According to a study of an altermagnet's splitting in HSE06 (with r2SCAN+U+rVV10's k-mesh correction), orthorhombic MnSnF4 (manganese tin fluoride) (Fdd2) has a HSE06-calculated average altermagnetic (AM) splitting of opposite-spin bands of 0.033 eV.
At the a test of r2SCAN's magnetic order (no splitting calculated) level, rhombohedral Mn2CoH7 (manganese cobalt hydride) (R-3m) shows a HSE06-calculated average altermagnetic (AM) splitting of opposite-spin bands of 0.000 eV.
At the a test of r2SCAN's magnetic order (no splitting calculated) level, pyrochlore Ca2Ru2O7 shows a HSE06-calculated average altermagnetic (AM) splitting of opposite-spin bands of 0.000 eV.
At the a test of r2SCAN's magnetic order (no splitting calculated) level, orthorhombic K2CrO3 (potassium chromium oxide) (Cmcm) shows a HSE06-calculated average altermagnetic (AM) splitting of opposite-spin bands of 0.000 eV.
According to a study of an altermagnet's splitting in HSE06 (with r2SCAN+U's k-mesh correction), LiMnFeCl6 (C2) has a HSE06-calculated average altermagnetic (AM) splitting of opposite-spin bands of 0.042 eV.
According to a test of r2SCAN's magnetic order (no splitting calculated), KFeIrF7 (Imma) has a HSE06-calculated average altermagnetic (AM) splitting of opposite-spin bands of 0.000 eV.
At the a study of an altermagnet's splitting in HSE06 (with r2SCAN+U's k-mesh correction) level, orthorhombic AcBiFe2O6 (actinium bismuth iron oxide) (Imm2) (remark: from a coarse k-mesh) shows a HSE06-calculated average altermagnetic (AM) splitting of opposite-spin bands of 0.051 eV.
At the a test of r2SCAN's magnetic order (no splitting calculated) level, tetragonal LiCuFeF6 (lithium copper iron fluoride) (P42nm) shows a HSE06-calculated average altermagnetic (AM) splitting of opposite-spin bands of 0.000 eV.
At the a test of r2SCAN's magnetic order (no splitting calculated) level, RbCuCoF6 (Cc) shows a HSE06-calculated average altermagnetic (AM) splitting of opposite-spin bands of 0.000 eV.
At the a study of an altermagnet's splitting in HSE06 (with r2SCAN+rVV10's k-mesh correction) level, tetragonal Cs2MgMn2Te4 (cesium magnesium manganese telluride) (P42/nnm) shows a HSE06-calculated average altermagnetic (AM) splitting of opposite-spin bands of 0.057 eV.
At the a study of an altermagnet's splitting in HSE06 (with r2SCAN+rVV10's k-mesh correction) level, monoclinic AgHgMnI5 (silver mercury manganese iodide) (P21) shows a HSE06-calculated average altermagnetic (AM) splitting of opposite-spin bands of 0.018 eV.
According to a study of an altermagnet's splitting in HSE06 (with r2SCAN+U+rVV10's k-mesh correction), orthorhombic MgMnCl4 (magnesium manganese chloride) (Fdd2) (remark: from a coarse k-mesh) has a HSE06-calculated average altermagnetic (AM) splitting of opposite-spin bands of 0.074 eV.
At the a study of an altermagnet's splitting in HSE06 (with r2SCAN+U's k-mesh correction) level, tetragonal MgMnF4 (magnesium manganese fluoride) (I41md) shows a HSE06-calculated average altermagnetic (AM) splitting of opposite-spin bands of 0.061 eV.
According to a study of an altermagnet's splitting in HSE06 (with r2SCAN+U's k-mesh correction), monoclinic NaCoF4 (sodium cobalt fluoride) (P21/c) has a HSE06-calculated average altermagnetic (AM) splitting of opposite-spin bands of 0.018 eV.
At the a test of r2SCAN+U's magnetic order (no splitting calculated) level, cubic MnInF3 (manganese indium fluoride) (Pm-3m) shows a HSE06-calculated average altermagnetic (AM) splitting of opposite-spin bands of 0.000 eV.
At the a study of an altermagnet's splitting in HSE06 (with r2SCAN+U's k-mesh correction) level, FeOF (Pmn21) (remark: from a coarse k-mesh) shows a HSE06-calculated average altermagnetic (AM) splitting of opposite-spin bands of 0.076 eV.
According to a test of r2SCAN+U's magnetic order (no splitting calculated), Mn2O3(OH) (P21) has a HSE06-calculated average altermagnetic (AM) splitting of opposite-spin bands of 0.000 eV.
At the a study of an altermagnet's splitting in HSE06 (with r2SCAN's k-mesh correction) level, monoclinic ordered Na0.5Li0.5NiF3 (Pc) (remark: from a coarse k-mesh) shows a HSE06-calculated average altermagnetic (AM) splitting of opposite-spin bands of 0.010 eV.
At the a study of an altermagnet's splitting in HSE06 (with r2SCAN+rVV10's k-mesh correction) level, KMnHS (Cc) shows a HSE06-calculated average altermagnetic (AM) splitting of opposite-spin bands of 0.066 eV.
According to a study of an altermagnet's splitting in HSE06 (with r2SCAN's k-mesh correction), orthorhombic Mn2SnSeS3 (Amm2) has a HSE06-calculated average altermagnetic (AM) splitting of opposite-spin bands of 0.084 eV.
At the a study of an altermagnet's splitting in HSE06 (with r2SCAN+U+rVV10's k-mesh correction) level, orthorhombic TlMnCl3 (thallium manganese chloride) (Imma) (remark: from a coarse k-mesh) shows a HSE06-calculated average altermagnetic (AM) splitting of opposite-spin bands of 0.028 eV.
At the a test of r2SCAN+U+rVV10's magnetic order (no splitting calculated) level, trigonal MnI2 (manganese iodide) (P-3m1) shows a HSE06-calculated average altermagnetic (AM) splitting of opposite-spin bands of 0.000 eV.
At the a study of an altermagnet's splitting in HSE06 (with r2SCAN+U's k-mesh correction) level, monoclinic Cr2SiO5 (C2/c) shows a HSE06-calculated average altermagnetic (AM) splitting of opposite-spin bands of 0.072 eV.
At the a study of an altermagnet's splitting in HSE06 (with r2SCAN+U's k-mesh correction) level, orthorhombic AgMn2F5 (silver manganese fluoride) (Imm2) (remark: from a coarse k-mesh) shows a HSE06-calculated average altermagnetic (AM) splitting of opposite-spin bands of 0.020 eV.